DFT results

Compound & System & Functional & Remark & Result \\
\hline
amorphous InGaZnO₄ with a low mass density of 4.75 g cm⁻³ & Zn atom (bonded to 4 O; 3.17 Å from the defect) at an O vacancy holding one H (charge +1; as H on metal; the missing O was bonded to 3 In; nearest metals In at 1.9 Å, In at 2.1 Å, In at 2.1 Å, Zn at 3.2 Å and Zn at 3.4 Å) & r²SCAN & such values missed their lab check; a learned potential made the glass & quadrupole coupling C_Q of ⁶⁷Zn 27.7 MHz; field-gradient asymmetry η 0.26 \\
TiO₂ in the rutile structure with Hf occupying 1 of the Ti sites in 8 formula units & (101) film clamped to the lattice of SnO2, space group P1 & DFT-LDA & not checked against measurements; for one orientation of the dopants & strain energy relative to the stress-free cell 92.4 meV per formula unit; mean in-plane stress (positive if tensile) 10.6 GPa; strain imposed on the film's plane through the basal lattice constant (positive if tensile) 3.01 %; strain imposed on the film's plane through lattice constant c (positive if tensile) 8.00 % \\